Simulation summary

freestanding (100)-oriented tetragonal Hf0.5Zr0.5O2 (P42/nmc) thin film with a thickness of 8 cation layers, indexed using lattice parameters 3.6, 3.6 and 5.2 Å, Hf planes alternating with Zr planes, 1 additional peroxidic O per 37 Å² on each of the two surfaces / r²SCAN+rVV10 (remark: not checked against measurements; it may have no barrier to the lower form; only metastable) / bulk-referenced out-of-plane strain between cation planes 7 and 8 (labeled from the higher-vacuum-level side) -19.4 %